Calculated properties

Compound & Space group & System & Theory & Remark & Result \\
\hline
gallium(III) antimonide & - & Zr$_{Ga}$ & DD-RSH-CAM & this method missed its lab check & highest stable defect charge state 1 e; minimum stable charge q$_{min}$ -1 e \\
ordered GeSe$_{0.75}$S$_{0.25}$ & P$\bar{1}$, No. 2 & B$_{Ge}$, chemically ordered alloy, 2i site, 3 Se neighbors, mean bond length 2.55 Å & r2SCAN+rVV10 with HSE06 band edges & this method missed its lab check & highest stable defect charge state 1 e; minimum stable charge q$_{min}$ -1 e \\
YAl3N4 & Cm & Co on Y's site, an ordered alloy & DD-RSH-CAM & the carriers may be the host's own; a charge may not be stable; this method missed its lab check & highest stable defect charge state 3 e \\
ordered Hf$_{0.5}$Zr$_{0.5}$O$_2$ & P$\bar{1}$, No. 2 & N$_{i}$, alloy with ordered site occupancies & r2SCAN with HSE06 band edges & a lower state may be missing; a further charge may be stable & highest stable defect charge state 3 e \\
β-carborundum & - & Pt$_{i}$ & r2SCAN with HSE06 band edges & a lower state may be missing; a further charge may be stable & highest stable defect charge state 2 e; minimum stable charge q$_{min}$ 0.00 e \\
β-gallia & C2/m, No. 12 & K$_{i}$ & HSE06 & a lower state may be missing; this method missed its lab check & highest stable defect charge state 1 e; minimum stable charge q$_{min}$ 0.00 e \\
α-Al2O3 & R-3c & interstitial Mn & r2SCAN with HSE06 band edges & a lower state may be missing; a further charge may be stable & highest stable defect charge state 4 e; minimum stable charge q$_{min}$ 0.00 e \\
diamond-cubic Ge & Fd-3m & Hf on Ge's site & DD-RSH-CAM & a charge may not be stable; a further charge may be stable; this method missed its lab check & highest stable defect charge state 0.00 e; minimum stable charge q$_{min}$ -1 e \\